Formula & Case & Functional & Remark & Result \\
\hline
hydroxylated wz-ZnO(0001) (5.6 μ-OH nm⁻²) & O atom (in CH3O3S; bonded to S, and to Zn of the surface; accepting an H bond from O; one of 3 alike) of the adsorbed product of the step OH* + MeSO3H → O3SMe* + H2O, coverage 0.92 per nm² & r2SCAN+rVV10 & the slab has an unscreened polarization field; the product may have lower forms & O-S bond distance 1.47 angstrom; d(O–Zn_surf) 2.15 angstrom; hydrogen-bond distance to the H of the donor O–H group 2.01 angstrom; height z (z = 0 at the top heavy atom of the adsorbate-free surface) 0.7 angstrom \\
bare Co(0001) surface & O atom (in CH3O2S; bonded to S, and to Co of the surface) of reacted MeSO3H (split into CH3O2S (on Co) and OH (on Co)), coverage 1.19 per nm² & r2SCAN+rVV10 & other products may be lower & O-S bond distance 1.50 angstrom; d(O–Co_surf) 2.19 angstrom; height z (z = 0 at the top heavy atom of the adsorbate-free surface) 2.3 angstrom \\
dried a-SiO$_{2}$ with strained, exposed Si atoms and 1.4 free OH groups per nm² & O atom (in CH3O3S; bonded to S, and to Si of the surface) of reacted MeSO3H (split into CH3O3S (on Si) and H (on O)), coverage 0.69 per nm² & r2SCAN+rVV10 & one small patch, and a learned potential made the glass; the surface is metastable, as it has a lower form; other products may be lower & O-S bond distance 1.59 angstrom; d(O–Si_surf) 1.67 angstrom; height z (z = 0 at the top heavy atom of the adsorbate-free surface) -0.1 angstrom \\
Si(100)-(2×1), with one Cl on each dimer atom & O atom (in O2S; bonded to S) of reacted SO2 (inserted into a surface Si-Si bond), coverage 0.85 per nm² & r2SCAN+rVV10 & other products may be lower & O-S bond distance 1.48 angstrom; height z (z = 0 at the top heavy atom of the adsorbate-free surface) -0.2 angstrom \\
bare Ir(111) surface & O atom (bonded to S) of intact adsorbed SO2, coverage 0.98 per nm² & r2SCAN+rVV10 & - & O-S bond distance 1.44 angstrom; height z (z = 0 at the top heavy atom of the adsorbate-free surface) 3.1 angstrom \\
Mo(110) with half a monolayer of O adsorbed at three-fold hollows in a (2×1) pattern & O atom (in CH3O3S; bonded to S, and to 2 Mo of the surface) of reacted MeSO3H (split into CH3O3S (on Mo) and H (on O)), coverage 0.89 per nm² & r2SCAN+rVV10 & other products may be lower & O-S bond distance 1.52 angstrom; min. O-Mo bond length (to surface) 2.24 angstrom; longest O–Mo(surf) bond length 2.34 angstrom; height z (z = 0 at the top heavy atom of the adsorbate-free surface) 0.8 angstrom \\
gaseous methanesulfonic acid (MeSO3H) & O atom (bonded to S; one of 2 alike), isolated molecule & r2SCAN+rVV10 & - & O-S bond distance 1.42 angstrom \\
clean TiN(100) & O atom (bonded to S) of intact adsorbed MeSO3H, coverage 0.86 per nm² & r2SCAN+rVV10 & at best metastable, as a reacted form is lower & O-S bond distance 1.43 angstrom; height z (z = 0 at the top heavy atom of the adsorbate-free surface) 4.3 angstrom \\